DFT results

| crystal | method | remark | result |
|---|---|---|---|
| amorphous Al0.5B0.5O1.09N0.27/GaN | r²SCAN with hybrid band edges | a learned potential made the glass | hole tunneling barrier 0.581 eV |
| Sc3Ni deposited on amorphous HfO2 | r²SCAN with HSE06 band edges | a learned potential made the glass; doubtful | p-type barrier height 4.493 eV |
| amorphous Pr0.7Ba0.3O0.82N0.35/GaN | r²SCAN with hybrid band edges | a learned potential made the glass; 4f levels left out | hole tunneling barrier -0.818 eV |
| largely disordered BeNb deposited on amorphous HfSiO4, interfacial oxygen 2 nm⁻² | r²SCAN with HSE06 band edges | a learned potential made the glass; doubtful | p-type barrier height 4.813 eV |
| amorphous Ta0.9Y0.1O2.4/GaN | r²SCAN with hybrid band edges | a learned potential made the glass | hole tunneling barrier 1.196 eV |
| Al3Ag on amorphous SiO2 | r²SCAN with HSE06 band edges | a learned potential made the glass; doubtful | p-type barrier height 5.323 eV |
| amorphous AlO1.29N0.14/GaN | r²SCAN with hybrid band edges | a learned potential made the glass | hole tunneling barrier 1.025 eV |
| largely disordered Au3Pb deposited on amorphous ZrO2, interfacial oxygen 7 nm⁻² | r²SCAN with HSE06 band edges | a learned potential made the glass; doubtful | p-type barrier height 2.229 eV |
| crystalline Re deposited on amorphous Al2O3, interfacial oxygen 2 nm⁻² | r²SCAN with HSE06 band edges | a learned potential made the glass; doubtful | p-type barrier height 3.95 eV |
| BeTa deposited on amorphous SiO2 | r²SCAN with HSE06 band edges | a learned potential made the glass; doubtful | p-type barrier height 5.224 eV |
| GaPt deposited on amorphous ZrO2 | r²SCAN with HSE06 band edges | a learned potential made the glass; doubtful | p-type barrier height 3.68 eV |
| amorphous Be0.6Hf0.4O1.4/4H-SiC | r²SCAN with hybrid band edges | a learned potential made the glass | hole tunneling barrier 2.42 eV |
| largely disordered CrZr deposited on amorphous ZrO2, interfacial oxygen 7 nm⁻² | r²SCAN with HSE06 band edges | a learned potential made the glass; doubtful | p-type barrier height 4.31 eV |
| W3Pt on amorphous ZrO2 | r²SCAN with HSE06 band edges | a learned potential made the glass; doubtful | p-type barrier height 3.72 eV |
| crystalline TiAlN2 on amorphous ZrO2 with 4.5 O/nm² between them | r²SCAN with HSE06 band edges | a learned potential made the glass; doubtful | p-type barrier height 3.205 eV |
| Pm-3m FeCo(110) on top of I23 Bi12GeO20(110) | r²SCAN+rVV10 with HSE06 band edges | this method failed a lab check: a barrier's change between two metals on one substrate | p-type barrier height 2.35 eV |